Calculated properties

compound; case; method; remark; surface stress fxx (x along the 5.04 Å cell edge, tensile > 0) [N/m]; surface stress τ transverse to the 5.04 Å unit-cell edge (τ > 0 tensile) [N/m]; unsigned shear surface stress along the cell's 5.04 Å side [N/m]
unsupported (010) nanosheet comprising 6 cationic layers of orthorhombic Pca21-HfO2; 1 × 2 surface unit cell, both faces bare, polar direction [001]; r²SCAN+rVV10; not checked against measurements; -2.22; 1.19; 0.01
unsupported (001) nanosheet comprising 2 cationic layers of orthorhombic Pca21-Hf0.5Zr0.5O2; polar c axis, layer-by-layer Hf/Zr ordering, coverage of 2 H2O on each face with 1 H⁺ relocated from the positive to the negative face, both per 26 Å²; r²SCAN+rVV10; not checked against measurements; -0.57; -1.01; 0.81